Task: estimate the r²SCAN result for In₃P₂As in Imm2.
Answer: hole eff. mass (directional harmonic avg.) 0.130 m_0, G_VRH 32.77 GPa, Young's modulus E in the Hill approximation 84.02 GPa, polycrystalline Poisson's ratio ν (Hill average) 0.282 and empirical Vickers hardness estimate 4.948 GPa

Q: What does HSE give for ZnGeTeO₆ in P312 (remark: doubtful)?
A: The hole eff. mass (directional harmonic avg.) is 3.320 m_0.

Q: What does LDA+SOC give for NaLiTa2S4 in P-3m1?
A: The hole eff. mass (directional harmonic avg.) is 0.585 m_0, the G_VRH is 63.97 GPa, the Young's modulus E in the Hill approximation is 156.8 GPa, the second-order elastic constant C11 is 211.3 GPa and the second-order elastic constant C12 is 55.43 GPa.

Task: estimate the r²SCAN result for BeCu2SnSe4 in I-4.
Answer: hole eff. mass (directional harmonic avg.) 0.387 m_0

Q: What does LDA give for Ag6AsPS8 in Pm?
A: The hole eff. mass (directional harmonic avg.) is 0.796 m_0.

Task: estimate the HSE result for PbCaBa₂Se₄ in P2/m (remark: doubtful).
Answer: hole eff. mass (directional harmonic avg.) 0.587 m_0

Q: What does mBJ give for Hg₃MgSeTe₃ in Cm?
A: The hole eff. mass (directional harmonic avg.) is 0.164 m_0.

Task: estimate the GGA-PBEsol result for Sn₂Ca₃GeTe₆ in P1 (remark: doubtful).
Answer: hole eff. mass (directional harmonic avg.) 0.088 m_0